Computed values

With DFT (PBEsol), we obtain for K4Pd2SO5 [Cm] (remark: doubtful: the cell and its end members may not have kept one structure) an excess enthalpy over a mechanical mixture of C2/m K2PdO3 and C2/m K2PdS3 of 51.06 meV/atom.